formula	space group	case	theory	result
half-Heusler YNiBi	-	-	r2SCAN	shear modulus 55 GPa; E 136 GPa
Mn₃Fe₄Pd	Fmmm, #69	(001) face	r2SCAN	surface energy γ 2.0 J m⁻²